1. LiSbS₂ (P3̄m1, trigonal): PW91 hole mass (harmonic mean over directions) 0.678 m_e
2. tetragonal tungsten trioxide (P4/nmm, tetragonal): DFT (LDA) (remark: doubtful) hole mass (harmonic mean over directions) 1.648 m_e
3. CsLaNb2O7 (P4/mmm), -2% uniaxial strain along [100]: RPBE hole mass (harmonic mean over directions) 1.496 m_e
4. In₄GaAlN₆ (P3m1, trigonal): RPBE hole mass (harmonic mean over directions) 0.223 m_e
5. Ga4TeSe2S (P3m1): PBE+D3(BJ) hole mass (harmonic mean over directions) 0.261 m_e, shear modulus (Hill average) 18.35 GPa, Young's modulus (Hill average) 45.82 GPa, elastic constant C11 88.51 GPa, elastic constant C12 22.01 GPa
6. ZrSiC₂ (P6₃mc, hexagonal), (0001) biaxial strain, ε = +2.4%: TPSS hole mass (harmonic mean over directions) 0.942 m_e
7. Sn₃S₅Se (P3m1, trigonal), +2% uniaxial deformation along [112̄0], cell otherwise fixed: PBE+D3(BJ) hole mass (harmonic mean over directions) 0.555 m_e, energy relative to the unstrained cell 3.219 meV/atom, uniaxial stress, positive in tension 2.254 GPa
8. In₂Ga₃P₄As (Imm2, orthorhombic): revPBE hole mass (harmonic mean over directions) 0.155 m_e
9. corundum-type indium oxide (R3̄c, rhombohedral), +3% shear deformation between [11̄00] and [0001]: DFT (LDA) (remark: doubtful) hole mass (harmonic mean over directions) 1.583 m_e
10. rock-salt RbH (Fm-3m), -1% biaxial strain in the (001) plane: DFT-PBEsol hole mass (harmonic mean over directions) 0.780 m_e, energy relative to the unstrained cell 1.006 meV/atom, mean in-plane stress, positive in tension -0.346 GPa
11. MgZnO₂ (R3m, rhombohedral), pressure: 8 GPa: DFT-PBEsol hole mass (harmonic mean over directions) 0.807 m_e
12. TiSiC₂ (P6₃mc, hexagonal), (112̄0) biaxial strain, ε = +1.6%: SCAN hole mass (harmonic mean over directions) 1.449 m_e, energy relative to the unstrained cell 7.595 meV/atom, mean in-plane stress, positive in tension 6.209 GPa
13. thortveitite-type cadmium pyrovanadate, (001) biaxial strain, ε = -2.4%: DFT-PBEsol (remark: doubtful) hole mass (harmonic mean over directions) 2.062 m_e
14. AlB3N4 (Imm2): DFT (r2SCAN) (remark: doubtful) hole mass (harmonic mean over directions) 1.142 m_e
15. niobium pentachloride (I4/m, tetragonal): PBE+D3(BJ) (remark: doubtful) hole mass (harmonic mean over directions) 3.330 m_e
16. WMoS₄, freestanding sheet: DFT-PBEsol hole mass (harmonic mean over directions) 0.489 m_e
17. GeSi₃O₈ (C2, monoclinic), (001) biaxial strain, ε = -1.5%: DFT-PBE hole mass (harmonic mean over directions) 2.485 m_e, energy relative to the unstrained cell 1.728 meV/atom, mean in-plane stress, positive in tension -0.858 GPa
18. thortveitite-type indium germanate, +1.8% shear deformation between [100] and [010]: DFT-PBE hole mass (harmonic mean over directions) 1.309 m_e
19. Ge₂SSe (Pmn2₁, orthorhombic): rVV10 hole mass (harmonic mean over directions) 0.392 m_e, shear modulus (Hill average) 17.09 GPa, Young's modulus (Hill average) 42.94 GPa, Poisson's ratio (Hill average) 0.257
20. rhombohedral bismuth ferrite, (0001) biaxial strain, ε = +3.6%: WC hole mass (harmonic mean over directions) 3.660 m_e, largest spin moment on one atom 3.601 μB [measured: unstrained BiFeO3 (R3c): ordered moment 3.75 μB (for Fe)]
21. titanium orthosilicate (P6̄m2, hexagonal): DFT-PBE (remark: doubtful) hole mass (harmonic mean over directions) 1.637 m_e
22. scandium aluminate (R32, rhombohedral), (112̄0) biaxial strain, ε = +1.5%: DFT-PBEsol (remark: doubtful) hole mass (harmonic mean over directions) 1.806 m_e
23. Mg3Zr2O7 (I4/mmm): DFT-PBEsol hole mass (harmonic mean over directions) 1.877 m_e
24. beta-lithium aluminum hydride: DFT-PBEsol (remark: doubtful) hole mass (harmonic mean over directions) 0.983 m_e